crystal & space group & system & method & remark & result \\
\hline
tetragonal Co2YSb2 & I4/mmm, tetragonal & - & PET-OMat-S (machine-learned potential) & - & cell volume per atom 19 Å3/atom \\
tetragonal NiAg3 & P4/mmm, tetragonal & - & DFT-r2SCAN & - & lowest zone-center optical phonon frequency (negative if imaginary) 89.29 cm-1 \\
SNF3 & Pnma & at 2 GPa & HSE06+D3 & - & calculated bandgap energy 6.4 eV \\
orthorhombic AlZnAg2Te4 & Aem2, orthorhombic & - & PET-OMat-S (machine-learned potential) & - & speed of sound (shear waves, polycrystal) 1.467 km s⁻¹; θ_D^el 156.6 K \\
hexagonal GaZnCu6 & P-6m2, hexagonal & - & DFT-HSE06 & doubtful: it includes the strain energy of another functional's geometry & formation enthalpy -0.1 eV per atom \\
orthorhombic Bi5As4S & Immm, orthorhombic & - & PET-OMat-S (machine-learned potential) & - & formation enthalpy 0.0 eV per atom \\
monoclinic GaCd2AgS4 & Pm, monoclinic & - & PET-MAD-S 1.6 (machine-learned potential) & without LO-TO splitting & ω_max(Γ) 346 cm-1 \\
tetragonal Ir8ReMn & P4/m, tetragonal & spins up-up-down & DFT-PBEsol & - & maximum local spin moment 2.417 Bohr magnetons; DOS near E_F (about ±0.4 eV) 0.888 states/eV per atom; spin polarisation of the electronic states near the Fermi level 0.63 % \\
orthorhombic Cr2MoC & Cmcm, orthorhombic & -0.75% uniaxial strain along [100] & DFT-PBEsol & - & cell volume per atom 10 Å3/atom \\
Mg2STe & Pmc21 & - & vdW-DF-C09 & - & cell volume per atom 28 Å3/atom \\
cubic TlAuRb2F6 & Fm-3m, cubic & - & DFT-HSE06 & - & calculated bandgap energy 0.4 eV \\
rhombohedral Ge4SSe2Te & R3m, rhombohedral & - & PET-MAD-S 1.6 (machine-learned potential) & - & lowest zone-center optical phonon frequency (negative if imaginary) 43.97 cm-1 \\
orthorhombic Ti2Ba3O7 & Imm2, orthorhombic & -3% biaxial strain in the (010) plane, other dimensions held & LDA+U & doubtful & hole eff. mass (directional harmonic avg.) 1.193 m_e \\
Zr2MnPt9 & P4/mmm & - & r2SCAN+SOC & - & calculated bandgap energy 0.0 eV \\
Ru2In3Pb & Pmma & - & DFT-r2SCAN & - & cell volume per atom 22 Å3/atom \\
tetragonal PdMn3 & P-4m2, tetragonal & - & DFT-PBEsol & - & density ρ 8.785 g/cm³; avg. NN distance r_NN 2.585 Å; lattice parameter a 3.653 Å; c-axis length 3.843 Å; avg. NN distance at the Pd site (12 neighbors) 2.629 Å \\